Computed values

Q: What does vdW-DF3-opt2 give for hexagonal BaSbSi (P$\bar{6}$m2, no. 187)?
A: The mean atomic volume is 31.5 Å^3/atom.

Q: What does hybrid DFT (HSE06) give for monoclinic IrRhPt$_{10}$ (C2/m, no. 12) (+4.5% equibiaxial strain in (001), other strain components zero)?
A: The calculated E$_{gap}$ is 0.00 eV.

Q: What does optPBE-vdW give for CdSiBi2 (I-42d) (+2% uniaxial strain along [100])?
A: The mean atomic volume is 35.4 Å^3/atom.

Task: estimate the MS0 result for tetragonal Ag$_{2}$ScGe (P4/mmm, no. 123).
Answer: E$_{f}$ -0.33 eV atom⁻¹